model SiOCH: methylated a-SiO2, 2.8 Si-CH3 nm⁻², 1.4 OH nm⁻², reaction O-[C4H12NSi]* + Ru(EtCp)(dmpd) → O-Ru(EtCp)* + [C4H12NSi]dmpd (Ru(EtCp)(dmpd) = (2,4-dimethylpentadienyl)(ethylcyclopentadienyl)ruthenium) at a full inhibitor layer of bis(dimethylamino)dimethylsilane (bound by SiMe2(NMe2)2 + H* → SiC4H12N* + C2H7N; 0.7 per nm²), 1.45 nm² supercell, gas pressure 10 Pa by transition-state theory on ωB97M-V//r2SCAN+rVV10 (remark: not checked against measurements; a higher saddle may lie on the way; one patch of a glass that a learned potential made; the slab may have a lower form; with estimated vibrations) -> common logarithm of the forward reaction rate coefficient (per second, from the adsorbed state) at 250 °C -19.1